First-principles data

harmonic transition-state theory on optB88-vdW//rev-vdW-DF2 predicts that the reaction Ru(PhEt)(chd)* + O* → Ru(chd)* + cyclo[C(CH2CH3)(O)CHCHCHCHCH]* on Ru(0001) precovered with 5.0 O per nm² (1.59 nm² cell, PhEt: ethylbenzene, chd: 1,3-cyclohexadiene) (remark: the same calculation in rev-vdW-DF2 missed its lab check on clean surfaces' barriers; only an estimate, as no saddle converged; may be too fast, as any rise to the separated fragments isn't counted) has a log10 of the forward rate constant in s⁻¹ at 200 °C, per site at unit coverages of -8.6, a log10 of the forward rate constant in s⁻¹ at 300 °C, per site at unit coverages of -4.7 and a log10 of the forward rate constant in s⁻¹ at 400 °C, per site at unit coverages of -1.9. harmonic transition-state theory on optB88-vdW//rev-vdW-DF2 predicts that the NH2* + O* → NH* + OH* step on the (101) facet of θ-phase CuAl2 with Al/Cu termination (remark: the same calculation in rev-vdW-DF2 missed its lab check on barriers) has a log10 of the forward rate constant in s⁻¹ at 200 °C, per site at unit coverages of -1.0, a log10 of the forward rate constant in s⁻¹ at 300 °C, per site at unit coverages of 1.4, a log10 of the forward rate constant in s⁻¹ at 400 °C, per site at unit coverages of 3.0 and a 300 °C reverse rate constant per site at unit coverages, log10(k/s⁻¹) of 7.8. harmonic transition-state theory on optB88-vdW//rev-vdW-DF2 gives the reaction MoCp(CO)2(NO)* + O* → Mo(cyclo[CCHCHCHCH])(CO)2(NO)* + OH* on Mo(111) (remark: the same calculation in rev-vdW-DF2 missed its lab check on barriers; an adsorbate's ring lies on the surface, and has nearly left its metal; further bonds break past the saddle) a log10 of the forward rate constant in s⁻¹ at 200 °C, per site at unit coverages of 1.1, a log10 of the forward rate constant in s⁻¹ at 300 °C, per site at unit coverages of 3.1 and a log10 of the forward rate constant in s⁻¹ at 400 °C, per site at unit coverages of 4.6. harmonic transition-state theory on optB88-vdW//rev-vdW-DF2 predicts that the reaction AlH(CH3)2* → AlH(CH3)* + CH3* on Al/Ni-terminated NiAl(110) precovered with 7.5 Cl per nm² (0.94 nm² cell) (remark: the same calculation in rev-vdW-DF2 missed its lab check on clean surfaces' barriers; the layer rearranges into a higher form than its reference, and a lower one may exist) has a log10 of the forward rate coefficient in s⁻¹ at 200 °C of 8.3, a log10 of the forward rate coefficient in s⁻¹ at 300 °C of 9.0 and a log10 of the forward rate coefficient in s⁻¹ at 400 °C of 9.5. harmonic transition-state theory on optB88-vdW//rev-vdW-DF2 predicts that the reaction RhCl(CO)2* + Al* → Rh(CO)2* + AlCl* on Al/Rh-terminated RhAl(110) precovered with 15.8 Al per nm² (lateral cell area: 1.01 nm²) (remark: the same calculation in rev-vdW-DF2 missed its lab check on clean surfaces' barriers; the surface itself rearranges; a bond is so stretched that an adsorbate may be little more than its pieces; an adsorbed state may be short-lived; it may split as it lands; no saddle, as the path falls straight to the products; may be too fast, as any rise to the separated fragments isn't counted) has a log10 of the forward rate constant in s⁻¹ at 200 °C, per site at unit coverages of 13.0, a log10 of the forward rate constant in s⁻¹ at 300 °C, per site at unit coverages of 13.1 and a log10 of the forward rate constant in s⁻¹ at 400 °C, per site at unit coverages of 13.1. harmonic transition-state theory on rev-vdW-DF2 predicts that the reaction SiHCl3* → SiHCl2* + Cl* on Rh(100) (remark: this method missed its lab check on barriers; it probably has a faster way to split; further bonds break past the saddle) has a log10 of the forward rate coefficient in s⁻¹ at 200 °C of 11.3, a log10 of the forward rate coefficient in s⁻¹ at 300 °C of 11.5, a log10 of the forward rate coefficient in s⁻¹ at 400 °C of 11.6, a 300 °C reverse rate constant per site at unit coverages, log10(k/s⁻¹) of -6.4 and a log10 of the reaction probability per gas-surface collision at 300 °C of -0.1. harmonic transition-state theory on RPBE//rev-vdW-DF2 gives the reaction MoF6* + SiI3* → MoF5* + SiFI3* on Si-terminated hexagonal MoSi2(10-11) (remark: the surface itself rearranges; an adsorbate has partly split; a much lower path may exist; only an estimate, as no saddle converged; further bonds break past the saddle) a log10 of the forward rate constant in s⁻¹ at 200 °C, per site at unit coverages of -3.7, a log10 of the forward rate constant in s⁻¹ at 300 °C, per site at unit coverages of -1.0 and a log10 of the forward rate constant in s⁻¹ at 400 °C, per site at unit coverages of 0.9. harmonic transition-state theory on RPBE//rev-vdW-DF2 gives the reaction Ir(cod)(Cp)* → Ir(Cp)* + cod* on Ir(211) precovered with 7.7 O per nm² (1.82 nm² cell, cod: 1,5-cyclooctadiene) (remark: may be too fast, as any rise to the separated fragments isn't counted) a log10 of the forward rate coefficient in s⁻¹ at 200 °C of -6.1, a log10 of the forward rate coefficient in s⁻¹ at 300 °C of -2.6 and a log10 of the forward rate coefficient in s⁻¹ at 400 °C of -0.1. harmonic transition-state theory on r2SCAN+rVV10//rev-vdW-DF2 gives the NiSi(010) surface step Ni(CH2CHCH2)(ad) → Ni(CH2CHCH)(ad) + H(ad) (Ni/Si-terminated, cell edges b < a < c) (remark: the same calculation in rev-vdW-DF2 missed its lab check on barriers) a log10 of the forward rate coefficient in s⁻¹ at 200 °C of 5.8, a log10 of the forward rate coefficient in s⁻¹ at 300 °C of 7.0, a log10 of the forward rate coefficient in s⁻¹ at 400 °C of 7.9 and a 300 °C reverse rate constant per site at unit coverages, log10(k/s⁻¹) of 7.3. harmonic transition-state theory on rev-vdW-DF2 predicts that the reaction Co(acac)3* → Co(CH3C(O)CHC(CH2)O)(acac)2* + H* on Si-terminated CoSi2(111) precovered with 2.0 acac per nm² (1.49 nm² cell, acac: acetylacetonate) (remark: this method missed its lab check on clean surfaces' barriers; may be too fast, as any rise to the separated fragments isn't counted) has a log10 of the forward rate coefficient in s⁻¹ at 200 °C of -0.3, a log10 of the forward rate coefficient in s⁻¹ at 300 °C of 1.8, a log10 of the forward rate coefficient in s⁻¹ at 400 °C of 3.3 and a log10 γ (reaction probability per gas-phase collision with the surface, no blocking by the layer, 300 °C) of -9.7. harmonic transition-state theory on optB88-vdW//rev-vdW-DF2 predicts that the reaction Ti(N(CH3)2)2Cl2* → Ti(N(CH3)2)2Cl* + Cl* on Si/Ti-terminated C54-TiSi2(131) (axes a < b < c) (remark: the same calculation in rev-vdW-DF2 missed its lab check on barriers; the saddle has no imaginary mode on a rigid slab; it probably has a faster way to split) has a log10 of the forward rate coefficient in s⁻¹ at 200 °C of 8.2, a log10 of the forward rate coefficient in s⁻¹ at 300 °C of 9.1, a log10 of the forward rate coefficient in s⁻¹ at 400 °C of 9.7, a 300 °C reverse rate constant per site at unit coverages, log10(k/s⁻¹) of -1.1 and a log10 of the reaction probability per gas-surface collision at 300 °C of 0.0. harmonic transition-state theory on r2SCAN+rVV10//rev-vdW-DF2 predicts that cleavage of CH2C* into CHC* + H* on a D0₂₃ ZrAl3(110) slab terminated by Al (remark: the same calculation in rev-vdW-DF2 missed its lab check on barriers) has a log10 of the forward rate coefficient in s⁻¹ at 200 °C of 1.2, a log10 of the forward rate coefficient in s⁻¹ at 300 °C of 3.3, a log10 of the forward rate coefficient in s⁻¹ at 400 °C of 4.8 and a 300 °C reverse rate constant per site at unit coverages, log10(k/s⁻¹) of 7.1. harmonic transition-state theory on optB88-vdW//rev-vdW-DF2 predicts that Al(CH3)2* + RuF5* -> Al(CH3)2F* + RuF4* on Al/Ru-terminated RuAl (110) (remark: the same calculation in rev-vdW-DF2 missed its lab check on barriers) has a log10 of the forward rate constant in s⁻¹ at 200 °C, per site at unit coverages of 9.3, a log10 of the forward rate constant in s⁻¹ at 300 °C, per site at unit coverages of 9.7, a log10 of the forward rate constant in s⁻¹ at 400 °C, per site at unit coverages of 10.1 and a 300 °C reverse rate constant per site at unit coverages, log10(k/s⁻¹) of -4.0.